Within Boltzmann equation in r²SCAN+U, monoclinic AlFeMn4K2O12 [C2/m] (temperature: 300) (remark: without scattering by spins) is found to have a κ_l,avg (300 K, phonon BTE, r2SCAN+U) of 11.44 W/(m·K), a lattice thermal conductivity along the least conductive direction at room temperature (r2SCAN+U) of 1.57 W/(m·K) and a κ_L,max/κ_L,min (r2SCAN+U, 300 K) of 11.0.